Simulation summary

## EuGeN2 in P3m1
DFT-PBEsol results
mean Fermi speed: 0.946 10⁵ m/s
largest local spin magnetic moment μ_spin: 6.379 μ_B